compound	symmetry	observed	functional	computed energy gap [eV]
CaSrBaP₂	P3m1	-	DD-r²SCANH with spin-orbit coupling	2.5
titanium(III) oxyfluoride (TiOF)	P4/mmm	-	r²SCAN+rVV10	0.0
copper(I) iodide (CuI)	P3̄m1	CuI (cubic (Td)): band gap 3.12 eV (single crystal, direct)	DD-RSH-CAM with spin-orbit coupling	3.6
Fe₄Mn₂Cs₃As₆	Fmmm	-	r2SCAN meta-GGA	0.0